Simulation summary

Pd, (001) film, about 10 Å thick / DFT-PBE / workfunction 5.08 eV
Mo2CuNiAl8 [P4/mmm] / AM05 / density of electronic states g(E) within roughly 0.4 eV on either side of the Fermi level 0.196 states/eV per atom
Sc4Al3Ru [Im-3m] / DFT-PBE / bulk modulus B_0 94 GPa
chalcopyrite CuInS2 [I-42d], (110) surface, 9.9 Å film / DFT-PBE / conduction band minimum below the vacuum level 4.51 eV; vs experiment: CuInS2 (chalcopyrite, I-42d): electron affinity = 4.04 eV
HfNi4As2, (001)-oriented slab, ca. 8 Å thick, in the ordered crystal's own setting, outermost Ni sites occupied by Pt / DFT-PBE / mean nearest-neighbour distance 2.417 angstrom / distance between the outermost atomic planes 6.748 angstrom / nearest-neighbour separation between a substitutional atom and the host film 2.428 angstrom
HfZr4TiN6 [Cm] / DFT (r2SCAN) / length of lattice vector a 12.13 angstrom / unit-cell edge length b 3.144 angstrom / c lattice constant 7.681 angstrom / cell angle beta (conventional cell) 108.3 degrees
TiSi [Cmmm], (010) surface, 4.1 Å film / DFT-PBEsol / surface energy σ 1.27 J/m2
tetrataenite (NiFe), (101) facet, 8.2 Å slab / EAM (force field) / surface energy σ 1.76 J/m2
ordered Na0.5Li0.5SbSe2 (010) surface [Cm], 5.7 Å slab / DFT (LDA) / conduction band minimum below the vacuum level 4.55 eV
Al5GaN6, (10-10)-oriented slab, thickness ≈ 9 Å, indexed as {11-20} in the underlying hexagonal cell / DFT (r2SCAN) / valence band maximum below the vacuum level 6.00 eV
CaGa2C2 [P2/m] / DFT-PBE / min. internuclear distance 1.980 angstrom
NiAs-type AuSn (10-10) surface, 15.3 Å slab / DFT-PBE / workfunction 4.14 eV
rock salt zirconium carbide [Fm-3m], neutral C vacancy (V_C), C-rich environment, 32 atoms per supercell / optB86b-vdW (remark: doubtful: it includes the strain energy of another functional's geometry) / energy of formation 1.37 eV
Si4C (100) surface [I-4m2], 5.3 Å slab / DFT-PBEsol / density of electronic states g(E) within roughly 0.2 eV on either side of the Fermi level 0.433 states/eV per atom
CsMo3Se3 [P6_3/m] / DFT-PBEsol / length of lattice vector a 9.535 angstrom / c lattice constant 4.471 angstrom; vs experiment: a = 9.533 Å
cubic zinc sulphide, neutral Zn interstitial (Zn_i), Zn-rich environment, 32 atoms per supercell / vdW-DF-cx (remark: doubtful: it includes the strain energy of another functional's geometry) / energy of formation 3.78 eV